Calculated properties

formula & case & method & remark & result \\
\hline
rutile TiO2 with 1 Al for Ti and 1 Sb for Ti in 8 formula units & lowest arrangement found, stress-free, space group Imm2 & r2SCAN+rVV10 & not checked against measurements & ECN of Sb 6; largest deviation of Sb from its ideal lattice site 0.02 Å; mean aluminum–ligand distance 1.919 Å; shortest Al bond length 1.897 Å; ECN of Al 6; largest deviation of Al from its ideal lattice site 0.02 Å \\
t-Hf$_{0.5}$Zr$_{0.5}$O$_{2}$:Sb (P42/nmc) with 12.5% Sb on the cation sublattice and 3.12% charge-compensating V_O on the O sublattice & σ = 0, single SQS configuration, Hf$_{14}$Zr$_{14}$Sb$_{4}$O$_{62}$ & r2SCAN+rVV10 & the tetragonal cell is distorted, and is tetragonal only on average & effective coordination number (ECN) of Sb 4.1; mean Sb bond length 2.099 Å; effective coordination number (ECN) of Hf 6.5; mean Hf bond length 2.129 Å; effective coordination number (ECN) of Zr 6.5; mean Zr bond length 2.144 Å \\